Computed values

CdZn4O5 (Cm) by DFT (PBE) => theoretical gap between filled and empty levels 0.150 eV
GaAlSb2 (Pm), neutral Sb-on-Ga antisite (site 2 of 3), 24-atom cell by r2SCAN meta-GGA => theoretical gap between filled and empty levels 0.000 eV
SnSiO4 (Cmmm, no. 65), N_O (next to 1 Si), biaxial ε∥ = +0.8% on (001) ≡ {001}_tet, doping level 1/16 by PBE0@PBE => theoretical gap between filled and empty levels 3.102 eV, net spin moment of the cell 1 μB, largest spin moment on one atom 0.270 μB
In2AsSb (P-4m2, no. 115) by r2SCAN+D3(BJ) => theoretical gap between filled and empty levels 0.000 eV
beta-moly disilicide (P6_222, no. 180), vanadium substitutional on molybdenum, doped with 16.7% vanadium by TPSS => theoretical gap between filled and empty levels 0.000 eV
AlGaO3, Sn_Ga in a sheet, 1 out of 7 by HSE06 hybrid DFT => theoretical gap between filled and empty levels 0.555 eV, net spin moment of the cell 1 μB, largest spin moment on one atom 0.191 μB
BiSb3SeTe5 (Cm, no. 8) by PBE+D3(BJ) => theoretical gap between filled and empty levels 0.029 eV
MgNiF4 (Cmmm), neutral Mg vacancy, 24-atom cell by HSEsol => theoretical gap between filled and empty levels 0.422 eV
Ge5Si5C2 (Pm, no. 6), Sb_Ge (site 2 of 5), 1 out of 20 by PBEsol+D3(BJ) => theoretical gap between filled and empty levels 0.000 eV
strontium disilicide (SrSi2) (P4_132, no. 213), Ge_Si, 1 out of 16 by DFT (PBEsol) => theoretical gap between filled and empty levels 0.000 eV
HgCu2Br4 (I-42m, no. 121) by DFT-LDA => theoretical gap between filled and empty levels 0.015 eV
Hg5SSe2Te2 (Cm), Ga substituting for Hg (next to 3 Se and 1 Te), 1 in 15 by WC => theoretical gap between filled and empty levels 0.000 eV
Ge4Si (C2/m, no. 12), Al_Ge (site 2 of 4), 1 out of 24 by rev-vdW-DF2 => theoretical gap between filled and empty levels 0.000 eV
AlSc4N5 (R-3m, no. 166) by DFT-LDA => theoretical gap between filled and empty levels 0.059 eV
hexagonal indium mononitride, neutral O_i, supercell of 36 atoms by DFT (PBE) => theoretical gap between filled and empty levels 0.000 eV
In2GaAl2Sb5 (Imm2), Sn substituting for Sb (next to 2 Al and 2 Ga), 20% Sn by DFT (PBEsol) => theoretical gap between filled and empty levels 0.000 eV
strontium titanium trioxide (SrTiO3) (Cm, no. 8), vanadium substitutional on titanium, 25% V doping, +0.75% biaxial strain in the (11-20) plane by HSE03 => theoretical gap between filled and empty levels 2.207 eV, net spin moment of the cell 1 μB, largest spin moment on one atom 0.945 μB
WSe2, Bi substituting for W in a sheet, 1 in 12 by GFN1-xTB (tight binding) => theoretical gap between filled and empty levels 0.000 eV
Ga6AsSb5 (Cm, no. 8) by TPSS => theoretical gap between filled and empty levels 0.067 eV
GaIn5P5Sb (P3m1, no. 156), Se_P (site 3 of 5), doped with 20% selenium by PBE+D3 => theoretical gap between filled and empty levels 0.000 eV
HInO2 (Pmn2_1, no. 31), neutral V_H, supercell of 32 atoms by HSE06+D3(BJ) => theoretical gap between filled and empty levels 2.139 eV, net spin moment of the cell 1 μB, largest spin moment on one atom 0.620 μB
NiTi3O6 (R3, no. 146), N_O (site 1 of 2), doped with 8.33% nitrogen by DFT (PBE) => theoretical gap between filled and empty levels 0.000 eV, theoretical widest gap near the Fermi level 0.233 eV
germanium (Ge) (P-3m1, no. 164), Al_Ge, 1 out of 36 by PW91 => theoretical gap between filled and empty levels 0.000 eV
MoWSTe3 (P3m1, no. 156), neutral V_Te (site 1 of 3), +2.4% biaxial strain in the (0001) plane of the ordered structure, 24-atom supercell by DFT (PBEsol) => theoretical gap between filled and empty levels 0.000 eV
SnSb2S2Te2 (R3m, no. 160), As_Te (3-fold site), 1 out of 8 by TPSS => theoretical gap between filled and empty levels 0.000 eV
Bi5SbSeTe5 (P3m1, no. 156), neutral Sb_i, supercell of 36 atoms by PBE+D3(BJ) => theoretical gap between filled and empty levels 0.000 eV
In4PAs3 (R3m, no. 160), neutral V_P, supercell of 32 atoms by DFT (PBEsol) => theoretical gap between filled and empty levels 0.000 eV
SnGe7 (Pmm2, no. 25), neutral Sn_Ge (site 3 of 7), supercell of 32 atoms by HSE06 hybrid DFT => theoretical gap between filled and empty levels 0.113 eV
Na2Cs2PBr (P4mm, no. 99), Pb_Na, doped with 25% lead by HSE06 hybrid DFT => theoretical gap between filled and empty levels 0.692 eV, net spin moment of the cell 1 μB, largest spin moment on one atom 0.126 μB
Cd3S2Se (P3m1), neutral Cd interstitial, 36-atom cell by r2SCAN+rVV10 (remark: doubtful) => theoretical gap between filled and empty levels 0.230 eV
Ge2Si (Pm, no. 6), neutral O_i, supercell of 24 atoms by DFT (PBEsol) => theoretical gap between filled and empty levels 0.187 eV
GaInS2 (P-6m2, no. 187), Br_S (next to 3 In), doped with 25% bromine by DFT (PBEsol) => theoretical gap between filled and empty levels 0.000 eV